Simulation summary

hexagonal KSnSb (space group #186); HSE06 hybrid DFT; formation energy from the elements: -0.38 eV per atom
monoclinic MgZnSi2P4 (space group #5); r2SCAN meta-GGA; r2SCAN electron-phonon coupling constant λ at a doping of 0.1 holes per atom: 0.65; logarithmic average phonon frequency ω_log at 0.1 holes per atom in r2SCAN: 19.7 meV; T_c (anisotropic, r2SCAN, 0.1 holes/atom): 6.6 K; SC transition temperature (r2SCAN, hole-doped, 0.1 h⁺/atom): 5.8 K